Calculated properties

polar orthorhombic (Pca21) Hf$_{0.5}$Zr$_{0.5}$O$_2$ with Tb on 6.25% of the cation sites and compensating vacancies on 1.56% of the O sites, cell and ions relaxed to zero stress, single Hf$_{15}$Zr$_{15}$Tb$_2$O$_{63}$ SQS cell, single-domain state, 1 along the long axis, 3 along P measured from the fluorite phase
functional: r²SCAN
remark: not checked against measurements
piezoelectric stress coefficient e$_{33}$: -1.31 C m⁻²
piezoelectric stress coefficient e$_{31}$: -1.59 C m⁻²
piezoelectric stress coefficient e$_{32}$: -1.60 C m⁻²
piezoelectric stress coefficient e$_{15}$: -0.25 C m⁻²
piezoelectric stress coefficient e$_{24}$: 0.64 C m⁻²

Hf$_{0.5}$Zr$_{0.5}$O$_2$ in the polar orthorhombic Pca2_1 structure with Al replacing 3.12% and Gd replacing 3.12% of the cations, charge-balanced by vacancies on 1.56% of the O sites, cell and ions relaxed to zero stress, single Hf$_{15}$Zr$_{15}$AlGdO$_{63}$ SQS cell, single-domain state, 1 along the long axis, 3 along P measured from the fluorite phase
functional: HSE
remark: not checked against measurements
piezoelectric stress coefficient e$_{33}$: -1.38 C m⁻²
piezoelectric stress coefficient e$_{31}$: -2.01 C m⁻²
piezoelectric stress coefficient e$_{32}$: -1.51 C m⁻²
piezoelectric stress coefficient e$_{15}$: -0.28 C m⁻²
piezoelectric stress coefficient e$_{24}$: 0.66 C m⁻²

GaN (wurtzite), Ca content 12.5% and Ge content 12.5% of cation sites, zero external stress, random alloy modelled by one Ga$_{36}$Ca$_6$Ge$_6$N$_{48}$ SQS, no domain walls
functional: DFT-LDA
remark: not checked against measurements
piezoelectric stress coefficient e$_{33}$: 0.93 C m⁻²
piezoelectric stress coefficient e$_{31}$: -0.43 C m⁻²
piezoelectric stress coefficient e$_{15}$: -0.34 C m⁻²
piezoelectric stress constant e$_{31}$,f of a clamped thin film: -0.74 C m⁻²

Hf$_{0.75}$Zr$_{0.25}$O$_2$:Ti (Pca2₁, Ti on 3.12% of cation sites), cell and ions relaxed to zero stress, single Hf$_{23}$Zr$_8$TiO$_{64}$ SQS cell, single-domain state, 1 along the long axis, 3 along P measured from the fluorite phase
functional: DFT-LDA
remark: not checked against measurements
piezoelectric stress coefficient e$_{33}$: -1.57 C m⁻²
piezoelectric stress coefficient e$_{31}$: -1.42 C m⁻²
piezoelectric stress coefficient e$_{32}$: -1.53 C m⁻²
piezoelectric stress coefficient e$_{15}$: -0.22 C m⁻²
piezoelectric stress coefficient e$_{24}$: 0.76 C m⁻²

polar orthorhombic (Pca21) Hf0.5Zr0.5O2 with N on 3.12% of the anion sites and compensating vacancies on 1.56% of the O sites, (111) film at +2% biaxial strain, one quasi-random Hf16Zr16O61N2 cell, single domain, axis 1 the long one and 3 along the polarization as counted from fluorite
functional: DFT-LDA
remark: not checked against measurements
piezoelectric stress coefficient e$_{33}$: -1.16 C m⁻²
piezoelectric stress coefficient e$_{31}$: -1.53 C m⁻²
piezoelectric stress coefficient e$_{32}$: -1.47 C m⁻²
piezoelectric stress coefficient e$_{15}$: -0.24 C m⁻²
piezoelectric stress coefficient e$_{24}$: 0.71 C m⁻²

polar orthorhombic (Pca21) HfO2 with Lu on 6.25% of the cation sites and compensating vacancies on 1.56% of the O sites, (001) film at +2% biaxial strain, one quasi-random Hf30Lu2O63 cell, single domain, axis 1 the long one and 3 along the polarization as counted from fluorite
functional: r2SCAN+rVV10
remark: not checked against measurements
piezoelectric stress coefficient e$_{33}$: -1.89 C m⁻²
piezoelectric stress coefficient e$_{31}$: -2.62 C m⁻²
piezoelectric stress coefficient e$_{32}$: -1.65 C m⁻²
piezoelectric stress coefficient e$_{15}$: -0.51 C m⁻²
piezoelectric stress coefficient e$_{24}$: 0.42 C m⁻²

cadmium-doped wurtzite ZnO (8.33% of cation sites), (0001) layer biaxially strained by -3%, one quasi-random Zn$_{44}$Cd$_4$O$_{48}$ structure, one polar domain
functional: GGA-PBEsol
remark: not checked against measurements; the gap is narrow, which makes responses unsure
piezoelectric stress coefficient e$_{33}$: 0.96 C m⁻²
piezoelectric stress coefficient e$_{31}$: -0.87 C m⁻²
piezoelectric stress coefficient e$_{15}$: -0.63 C m⁻²
piezoelectric stress constant e$_{31}$,f of a clamped thin film: -1.32 C m⁻²

polar orthorhombic (Pca21) ZrO$_2$ with Nd on 6.25% of the cation sites and compensating vacancies on 1.56% of the O sites, film orientation (001), biaxial strain -2%, alloy model: one Zr$_{30}$Nd$_2$O$_{63}$ SQS, domain state: single, tensor axes: 1 = long axis, 3 = P direction from the fluorite reference
functional: r²SCAN
remark: not checked against measurements
piezoelectric stress coefficient e$_{33}$: -0.95 C m⁻²
piezoelectric stress coefficient e$_{31}$: -0.90 C m⁻²
piezoelectric stress coefficient e$_{32}$: -2.04 C m⁻²
piezoelectric stress coefficient e$_{15}$: -0.07 C m⁻²
piezoelectric stress coefficient e$_{24}$: 0.84 C m⁻²

polar orthorhombic (Pca21) HfO2 with Mg on 3.12% of the cation sites and Mo on 3.12% of the cation sites, stress-free, one quasi-random Hf30MgMoO64 cell, single domain, axis 1 the long one and 3 along the polarization as counted from fluorite
functional: GGA-PBEsol
remark: not checked against measurements
piezoelectric stress coefficient e$_{33}$: -1.41 C m⁻²
piezoelectric stress coefficient e$_{31}$: -2.01 C m⁻²
piezoelectric stress coefficient e$_{32}$: -1.53 C m⁻²
piezoelectric stress coefficient e$_{15}$: -0.30 C m⁻²
piezoelectric stress coefficient e$_{24}$: 0.70 C m⁻²

polar orthorhombic (Pca21) HfO$_2$ with Tb on 18.8% of the cation sites and compensating vacancies on 4.69% of the O sites, cell and ions relaxed to zero stress, single Hf$_{26}$Tb$_6$O$_{61}$ SQS cell, single-domain state, 1 along the long axis, 3 along P measured from the fluorite phase
functional: r2SCAN+rVV10
remark: not checked against measurements; the polar phase is strongly distorted
piezoelectric stress coefficient e$_{33}$: -0.84 C m⁻²
piezoelectric stress coefficient e$_{31}$: -0.03 C m⁻²
piezoelectric stress coefficient e$_{32}$: -0.77 C m⁻²
piezoelectric stress coefficient e$_{15}$: 0.26 C m⁻²
piezoelectric stress coefficient e$_{24}$: 0.44 C m⁻²

wurtzite GaN with Ca on 8.33% of the cation sites and Nb on 4.17% of the cation sites, stress-free, one quasi-random Ga42Ca4Nb2N48 cell, single domain
functional: GGA-PBEsol
remark: not checked against measurements
piezoelectric stress coefficient e$_{33}$: 0.97 C m⁻²
piezoelectric stress coefficient e$_{31}$: -0.42 C m⁻²
piezoelectric stress coefficient e$_{15}$: -0.28 C m⁻²
piezoelectric stress constant e$_{31}$,f of a clamped thin film: -0.77 C m⁻²

ZrO$_2$ (polar orthorhombic, No. 29) doped with Y and Mo on 6.25% and 3.12% of the cation sites respectively, cell and ions relaxed to zero stress, single Zr$_{29}$Y$_2$MoO$_{64}$ SQS cell, single-domain state, 1 along the long axis, 3 along P measured from the fluorite phase
functional: r2SCAN+rVV10
remark: not checked against measurements
piezoelectric stress coefficient e$_{33}$: -1.88 C m⁻²
piezoelectric stress coefficient e$_{31}$: -2.18 C m⁻²
piezoelectric stress coefficient e$_{32}$: -2.15 C m⁻²
piezoelectric stress coefficient e$_{15}$: -0.29 C m⁻²
piezoelectric stress coefficient e$_{24}$: 0.77 C m⁻²

polar orthorhombic (Pca21) Hf$_{0.25}$Zr$_{0.75}$O$_2$ with Ba on 3.12% of the cation sites and compensating vacancies on 1.56% of the O sites, cell and ions relaxed to zero stress, single Zr$_{24}$Hf$_7$BaO$_{63}$ SQS cell, single-domain state, 1 along the long axis, 3 along P measured from the fluorite phase
functional: r2SCAN+rVV10
remark: not checked against measurements
piezoelectric stress coefficient e$_{33}$: -1.58 C m⁻²
piezoelectric stress coefficient e$_{31}$: -1.63 C m⁻²
piezoelectric stress coefficient e$_{32}$: -1.93 C m⁻²
piezoelectric stress coefficient e$_{15}$: -0.26 C m⁻²
piezoelectric stress coefficient e$_{24}$: 0.62 C m⁻²

polar orthorhombic (Pca21) ZrO2 with Mg on 3.12% of the cation sites, compensating vacancies on 1.56% of the O sites and uncompensated vacancies on 3.12% of the O sites, stress-free, one quasi-random Zr31MgO61 cell, single domain, axis 1 the long one and 3 along the polarization as counted from fluorite
functional: r2SCAN+rVV10
remark: not checked against measurements; functionals disagree widely
piezoelectric stress coefficient e$_{33}$: -1.53 C m⁻²

Hf$_{0.25}$Zr$_{0.75}$O$_2$:Ti (Pca2₁, Ti on 3.12% of cation sites), cell and ions relaxed to zero stress, single Zr$_{24}$Hf$_7$TiO$_{64}$ SQS cell, single-domain state, 1 along the long axis, 3 along P measured from the fluorite phase
functional: DFT-LDA
remark: not checked against measurements
piezoelectric stress coefficient e$_{33}$: -1.75 C m⁻²
piezoelectric stress coefficient e$_{31}$: -1.43 C m⁻²
piezoelectric stress coefficient e$_{32}$: -1.74 C m⁻²
piezoelectric stress coefficient e$_{15}$: -0.24 C m⁻²
piezoelectric stress coefficient e$_{24}$: 0.79 C m⁻²

polar orthorhombic (Pca21) HfO$_2$ with Y on 12.5% of the cation sites and compensating vacancies on 3.12% of the O sites, film orientation (001), biaxial strain -2%, alloy model: one Hf$_{28}$Y$_4$O$_{62}$ SQS, domain state: single, tensor axes: 1 = long axis, 3 = P direction from the fluorite reference
functional: GGA-PBEsol
remark: not checked against measurements
piezoelectric stress coefficient e$_{33}$: -0.30 C m⁻²
piezoelectric stress coefficient e$_{31}$: 0.26 C m⁻²
piezoelectric stress coefficient e$_{32}$: -1.20 C m⁻²
piezoelectric stress coefficient e$_{15}$: 0.37 C m⁻²
piezoelectric stress coefficient e$_{24}$: 0.87 C m⁻²

wurtzite ZnS with Mg on 16.7% of the cation sites, stress-free, one quasi-random Zn40Mg8S48 cell, single domain
functional: r2SCAN+rVV10
remark: not checked against measurements
piezoelectric stress coefficient e$_{33}$: 0.29 C m⁻²
piezoelectric stress coefficient e$_{31}$: -0.19 C m⁻²
piezoelectric stress coefficient e$_{15}$: -0.15 C m⁻²
piezoelectric stress constant e$_{31}$,f of a clamped thin film: -0.29 C m⁻²

ZrO$_2$ (polar orthorhombic, No. 29) doped with Si and Sn on 3.12% and 3.12% of the cation sites respectively, cell and ions relaxed to zero stress, single Zr$_{30}$SiSnO$_{64}$ SQS cell, single-domain state, 1 along the long axis, 3 along P measured from the fluorite phase
functional: r2SCAN+rVV10
remark: not checked against measurements
piezoelectric stress coefficient e$_{33}$: -2.15 C m⁻²
piezoelectric stress coefficient e$_{31}$: -2.48 C m⁻²
piezoelectric stress coefficient e$_{32}$: -2.29 C m⁻²
piezoelectric stress coefficient e$_{15}$: -0.42 C m⁻²
piezoelectric stress coefficient e$_{24}$: 0.92 C m⁻²

AlN (wurtzite), Sr content 12.5% and Hf content 12.5% of cation sites, zero external stress, random alloy modelled by one Al$_{36}$Sr$_6$Hf$_6$N$_{48}$ SQS, no domain walls
functional: DFT-LDA
remark: not checked against measurements
piezoelectric stress coefficient e$_{33}$: 1.53 C m⁻²
piezoelectric stress coefficient e$_{31}$: -0.64 C m⁻²
piezoelectric stress coefficient e$_{15}$: -0.37 C m⁻²
piezoelectric stress constant e$_{31}$,f of a clamped thin film: -1.32 C m⁻²

polar orthorhombic Pca21 phase of Hf$_{0.5}$Zr$_{0.5}$O$_2$ with selenium on 1.56% of the anion sites, cell and ions relaxed to zero stress, single Hf$_{16}$Zr$_{16}$O$_{63}$Se SQS cell, single-domain state, 1 along the long axis, 3 along P measured from the fluorite phase
functional: HSE
remark: not checked against measurements
piezoelectric stress coefficient e$_{33}$: -1.32 C m⁻²
piezoelectric stress coefficient e$_{31}$: -1.88 C m⁻²
piezoelectric stress coefficient e$_{32}$: -1.45 C m⁻²
piezoelectric stress coefficient e$_{15}$: -0.23 C m⁻²
piezoelectric stress coefficient e$_{24}$: 0.58 C m⁻²

Al,H-codoped polar orthorhombic HfO$_2$ (Pca2₁) with Al on 6.25% of cation sites and H on 3.12% of anion sites, cell and ions relaxed to zero stress, single Hf$_{30}$Al$_2$O$_{62}$H$_2$ SQS cell, single-domain state, 1 along the long axis, 3 along P measured from the fluorite phase
functional: r²SCAN
remark: not checked against measurements
piezoelectric stress coefficient e$_{33}$: -1.56 C m⁻²
piezoelectric stress coefficient e$_{31}$: -1.94 C m⁻²
piezoelectric stress coefficient e$_{32}$: -1.47 C m⁻²
piezoelectric stress coefficient e$_{15}$: -0.36 C m⁻²
piezoelectric stress coefficient e$_{24}$: 0.61 C m⁻²

iron-doped wurtzite GaN (16.7% of cation sites), zero external stress, random alloy modelled by one Ga$_{40}$Fe$_8$N$_{48}$ SQS, no domain walls
functional: r²SCAN
remark: not checked against measurements; an electronic state is unsure
piezoelectric stress coefficient e$_{33}$: 0.72 C m⁻²
piezoelectric stress coefficient e$_{31}$: -0.38 C m⁻²
piezoelectric stress coefficient e$_{15}$: -0.23 C m⁻²
piezoelectric stress constant e$_{31}$,f of a clamped thin film: -0.59 C m⁻²